G0W0 from r2SCAN, before the exciton run on Cd2HgO3 [R-3m] finished: theoretical G₀W₀ quasiparticle gap (excitonic effects neglected) = 1.29 eV
G0W0 from r2SCAN, before the exciton run on Bi2Cs3I6Cl3 [P-3m1] finished: theoretical G₀W₀ quasiparticle gap (excitonic effects neglected) = 3.44 eV
G0W0 from r2SCAN, before the exciton run on beta-Tl2TeO3 finished: theoretical G₀W₀ quasiparticle gap (excitonic effects neglected) = 3.67 eV
G0W0 from r2SCAN, before the exciton run on MgSr2TeO6 [C2/m] finished: theoretical G₀W₀ quasiparticle gap (excitonic effects neglected) = 5.60 eV
G0W0 from r2SCAN, before the exciton run on InCdAgS3 [I-42d] finished: theoretical G₀W₀ quasiparticle gap (excitonic effects neglected) = 1.66 eV
G0W0 from r2SCAN, before the exciton run on Zr3Sr4O10 [Pbca] finished: theoretical G₀W₀ quasiparticle gap (excitonic effects neglected) = 5.93 eV
G0W0 from r2SCAN, before the exciton run on Re2Mo2ZnS8 [Imm2] finished: theoretical G₀W₀ quasiparticle gap (excitonic effects neglected) = 1.80 eV
G0W0 from r2SCAN, before the exciton run on MoGa2O6 [P42/mnm] finished: theoretical G₀W₀ quasiparticle gap (excitonic effects neglected) = 2.04 eV
G0W0 from r2SCAN, before the exciton run on PtMgO3 [R3c] finished: theoretical G₀W₀ quasiparticle gap (excitonic effects neglected) = 2.69 eV
G0W0 from r2SCAN, before the exciton run on SnTa2O6 [C2/c] finished: theoretical G₀W₀ quasiparticle gap (excitonic effects neglected) = 3.76 eV
G0W0 from r2SCAN, before the exciton run on hexagonal GaYO3 [P63cm] finished: theoretical G₀W₀ quasiparticle gap (excitonic effects neglected) = 5.37 eV
G0W0 from r2SCAN, before the exciton run on SnCa2O4 [Pbam] finished: theoretical G₀W₀ quasiparticle gap (excitonic effects neglected) = 5.23 eV